First-principles data

GGA-PBEsol gives AlCd intermetallic [No. 187] (superlattice with 3/3 periodicity) a density of 6.100 g/cm³, a mean distance to the nearest neighbour of 2.897 Å, a lattice constant a of 2.899 Å, a lattice constant c of 15.64 Å, a mean distance from Cd to its 12 nearest neighbours of 3.067 Å and a mean distance from Al to its 12 nearest neighbours of 2.932 Å.
r²SCAN gives BaPdLiIn [R3m] a density of 5.486 g/cm³, a mean distance to the nearest neighbour of 2.859 Å, a lattice constant a of 4.661 Å, a lattice constant c of 17.64 Å and a mean distance from the Li site to its 6 nearest neighbours of 2.744 Å.